r2SCAN with semicore states predicts that an O atom (bonded to 3 In and 1 Zn at 1.91 to 2.22 Å) in a-InGaZnO (In:Ga:Zn = 2:1:3) (non-defective cell, melt-quench realization 4) (remark: such values missed their lab check; a learned potential made the glass) has a C_Q(¹⁷O) of 1.87 MHz.